Calculated properties

HSE06 run on V2NiSi2 in C2/m finished: calculated band gap = 0.00 eV
SCAN run on Pt5Sc in P6/mmm finished: calculated band gap = 0.00 eV
LDA run on V7Si in I4/mmm finished: calculated band gap = 0.00 eV
HSE12s run on AgSr2 in I4/mcm finished: calculated band gap = 0.00 eV
HSE06 run on BaPd8P2 in C2/m, (001) surface, 7.5 Å film finished: calculated band gap = 0.00 eV
PBEsol+D3(BJ) run on InHg2AuS4 in Pmn2_1 finished: calculated band gap = 0.93 eV
optB88-vdW run on Ag10TiHf in I4/mmm finished: calculated band gap = 0.00 eV
HSE06 run on InIr2Hf(100) in I4/mmm, 4.3 Å film finished: calculated band gap = 0.00 eV
PBEsol run on Ti5MoC6 in C2/m, (010) surface, 9.1 Å film finished: calculated band gap = 0.00 eV
HSE06 run on SnCuSbSe3 in P2_1/m finished: calculated band gap = 0.69 eV
HSE06 run on MgSrSi(100) in Pnma, 3.9 Å film finished: calculated band gap = 0.00 eV
HISS run on TaMgGe, (001)-oriented film, about 14 Å thick (on the ordered crystal's own axes), with In for the outermost Mg finished: calculated band gap = 0.00 eV
HSE06 run on WMo3Cu4O14 in P1 finished: calculated band gap = 1.37 eV
LDA run on Zn2Fe in I4/mmm finished: calculated band gap = 0.00 eV
PBEsol+DMFT run on Al4GaFe7(10-10) in P-3m1, 7.0 Å film finished: calculated band gap = 0.00 eV
HSE06 run on YSc3Ni4 in R-3m finished: calculated band gap = 0.00 eV